DFT results

Task: estimate the r2SCAN+D3(BJ) result for digallium pentatelluride (space group Cmc2₁).
Answer: electron effective mass 0.31 electron masses

Task: estimate the r²SCAN result for CaPdF₆ (calcium palladium fluoride) (space group Fm3̄m) (remark: doubtful).
Answer: electron effective mass 1.74 electron masses